DFT results

Q: What does vdW-DF-C09 give for SrPbCl4 (space group P4/nmm, no. 129) (remark: without LO-TO splitting)?
A: The ω_max(Γ) is 248 cm-1.

Q: What does PBEsol0 give for ordered Cd0.5Mg0.5S0.5Se0.5 (space group P3m1, no. 156)?
A: The theoretical bandgap energy is 2.72 eV.

Task: estimate the GGA-PBEsol result for Pb4Cd4S7Se (space group Cm) (+2.4% uniaxial strain along [001]).
Answer: cell length a 16.66 Å, b 8.719 Å, lattice constant c 6.310 Å, theoretical density 5.733 g cm⁻³, mean NN distance 2.612 Å and shortest Pb nearest-neighbour distance 2.774 Å

Task: estimate the GGA-PBEsol result for SrGa2 (space group P6/mmm, no. 191) (under uniaxial strain of -1.5% in the [1-100] direction) (remark: without LO-TO splitting).
Answer: ω_max(Γ) 235 cm-1

Task: estimate the GGA-PBE result for NaCl-type AgCl (biaxially strained by +1.6% in the (111) plane).
Answer: energy relative to the unstrained structure 0.992 meV/atom and mean in-plane stress (negative in compression) 0.495 GPa

Q: What does GGA-PBEsol give for Pb2SnTiO6 (space group P4/mmm, no. 123)?
A: The theoretical smallest direct gap is 2.288 eV.

Task: estimate the r²SCAN result for Ga6PAs2Sb3 (space group P3m1, no. 156) (cell parameters taken from In6PAs2Sb3).
Answer: softest optical mode frequency at q = 0 (negative if unstable) 33.02 cm-1

Q: What does LDA give for ordered Sn0.25Si0.75O2 (space group Cmmm, no. 65) (uniaxial [001] strain of -2.4%, laterally clamped)?
A: The theoretical bandgap energy is 4.10 eV.

Task: estimate the GGA-PBEsol result for ordered Ta0.6Nb0.4C (space group C2/m, no. 12).
Answer: ΔHf -0.67 eV atom⁻¹

Task: estimate the HSE06@PBE result for a 2D sheet of BiSbSeTe2 (strained +0.5% along both in-plane axes) (remark: doubtful).
Answer: E_vac − E_VBM 5.19 eV

Q: What does PET-OMat-S (machine-learned potential) give for NbRu3Al2 (space group P-3m1, no. 164)?
A: The softest optical mode frequency at q = 0 (negative if unstable) is 165.2 cm-1.

Q: What does GGA-PBE give for pyrophanite (MnTiO3) (space group R-3, no. 148) (remark: doubtful)?
A: The electron band mass is 2.50 m_0.

Task: estimate the GGA-PBE result for Tm3Fe2Zn2 (space group Pnma, no. 62).
Answer: cell volume per atom 19.6 Å³/atom

Q: What does PET-MAD-S 1.6 (machine-learned potential) give for TaSi4C5 (space group R3m, no. 160)?
A: The ΔHf is -0.20 eV atom⁻¹.

Task: estimate the r²SCAN result for InLi3O2 (space group Cmme).
Answer: theoretical density 3.311 g cm⁻³, mean NN distance 1.882 Å, cell length a 5.705 Å, b 6.043 Å, lattice constant c 9.754 Å and average Li-site bond length (2 nearest neighbors) 1.805 Å

Task: estimate the r²SCAN result for BaAl4 (space group I4/mmm, no. 139) (biaxially strained by +4.5% in the (001) plane).
Answer: cell volume per atom 25.0 Å³/atom